Ru2Al3 in I4/mmm, vacancy-mediated Cu diffusion, substituting for Ru, as a complex with a vacant Ru site | RPBE on r2SCAN geometries (remark: the same calculation in r2SCAN missed its lab check; an upper bound) | Ea for diffusion at constant cv: 2.75 eV